Calculated properties

* non-crystalline SiO₂ with 4.1 surface OH per nm², reaction O-H* + O-Ta(NMe2)4* → (O)2Ta(NMe2)3* + HNMe2 (later ligand exchange; following O-H* + Ta(NMe2)5 → O-Ta(NMe2)4* + HNMe2; the grafted Ta is bonded to one O of the surface), 1.45 nm² simulation cell: r2SCAN+rVV10 (remark: one patch of a glass that a learned potential made) Ta-O internuclear distance across the new bond in the optimized product structure 1.99 Å